formula  system  method  remark  result
krypton–platinum neutral-atom pair in isolation  lowest-lying state found, measured from the free-atom dissociation limit  scalar-relativistic MP2  not checked against measurements; lacks spin-orbit coupling, which matters here  interaction energy ΔE_int at 1.8 Å 4.196 eV; interaction energy ΔE_int at 2 Å 0.738 eV; interaction energy ΔE_int at 2.2 Å -0.321 eV; interaction energy ΔE_int at 2.4 Å -0.459 eV; interaction energy ΔE_int at 2.6 Å -0.315 eV
krypton–gold neutral-atom pair in isolation  lowest-lying state found, measured from the free-atom dissociation limit  scalar-relativistic PBE0  not checked against measurements  interaction energy ΔE_int at 2.4 Å 0.600 eV; interaction energy ΔE_int at 2.6 Å 0.273 eV; interaction energy ΔE_int at 2.8 Å 0.122 eV; interaction energy ΔE_int at 3 Å 0.049 eV
manganese–indium neutral-atom pair in isolation  lowest-lying state found, measured from the free-atom dissociation limit  scalar-relativistic CCSD(T)  not checked against measurements  interaction energy ΔE_int at 2.4 Å 0.208 eV; interaction energy ΔE_int at 2.6 Å -0.188 eV
tellurium–xenon neutral-atom pair in isolation  lowest-lying state found, measured from the free-atom dissociation limit  scalar-relativistic PBE0  not checked against measurements  interaction energy ΔE_int at 1.4 Å 75.10 eV; interaction energy ΔE_int at 1.5 Å 52.89 eV; interaction energy ΔE_int at 1.6 Å 37.07 eV; interaction energy ΔE_int at 1.8 Å 17.80 eV; interaction energy ΔE_int at 2 Å 8.268 eV; interaction energy ΔE_int at 2.2 Å 3.752 eV
zirconium–lanthanum neutral-atom pair in isolation  lowest-lying state found, measured from the free-atom dissociation limit  scalar-relativistic Hartree-Fock  not checked against measurements  interaction energy ΔE_int at 2.4 Å 0.399 eV
an isolated pair of neutral Hf and Re atoms  lowest electronic state found, relative to the separate atoms  scalar-relativistic ωB97M-V  not checked against measurements  interaction energy ΔE_int at 1 Å 260.2 eV
chromium–lutetium neutral-atom pair in isolation  lowest-lying state found, measured from the free-atom dissociation limit  scalar-relativistic r²SCAN  not checked against measurements  interaction energy ΔE_int at 1.3 Å 26.96 eV; interaction energy ΔE_int at 1.4 Å 16.26 eV; interaction energy ΔE_int at 1.5 Å 9.795 eV; interaction energy ΔE_int at 1.6 Å 5.584 eV; interaction energy ΔE_int at 1.8 Å 1.680 eV; interaction energy ΔE_int at 2 Å 0.392 eV
silicon–iron neutral-atom pair in isolation  lowest-lying state found, measured from the free-atom dissociation limit  scalar-relativistic Hartree-Fock  not checked against measurements  interaction energy ΔE_int at 1.1 Å 40.22 eV; interaction energy ΔE_int at 1.2 Å 26.70 eV; interaction energy ΔE_int at 1.3 Å 18.23 eV; interaction energy ΔE_int at 1.4 Å 12.67 eV; interaction energy ΔE_int at 1.5 Å 8.848 eV; interaction energy ΔE_int at 1.6 Å 5.852 eV
an isolated pair of neutral Mn and Tl atoms  lowest electronic state found, relative to the separate atoms  scalar-relativistic Hartree-Fock  not checked against measurements  interaction energy ΔE_int at 0.3 Å 11119.8 eV; interaction energy ΔE_int at 0.35 Å 7356.7 eV; interaction energy ΔE_int at 0.4 Å 5009.3 eV; interaction energy ΔE_int at 0.45 Å 3536.5 eV; interaction energy ΔE_int at 0.5 Å 2566.6 eV; interaction energy ΔE_int at 0.6 Å 1399.0 eV
rubidium–tungsten neutral-atom pair in isolation  lowest-lying state found, measured from the free-atom dissociation limit  scalar-relativistic ωB97M-V  not checked against measurements; lacks spin-orbit coupling, which matters here  interaction energy ΔE_int at 1.1 Å 147.0 eV; interaction energy ΔE_int at 1.2 Å 96.48 eV; interaction energy ΔE_int at 1.3 Å 64.12 eV; interaction energy ΔE_int at 1.4 Å 42.92 eV; interaction energy ΔE_int at 1.5 Å 28.87 eV; interaction energy ΔE_int at 1.6 Å 19.32 eV
gallium–indium neutral-atom pair in isolation  lowest-lying state found, measured from the free-atom dissociation limit  scalar-relativistic ωB97M-V  not checked against measurements  interaction energy ΔE_int at 0.7 Å 708.4 eV; interaction energy ΔE_int at 0.8 Å 437.7 eV; interaction energy ΔE_int at 0.9 Å 277.2 eV; interaction energy ΔE_int at 1 Å 173.4 eV; interaction energy ΔE_int at 1.1 Å 108.2 eV; interaction energy ΔE_int at 1.2 Å 68.28 eV
magnesium–scandium neutral-atom pair in isolation  lowest-lying state found, measured from the free-atom dissociation limit  scalar-relativistic LDA  not checked against measurements  interaction energy ΔE_int at 2.8 Å -0.340 eV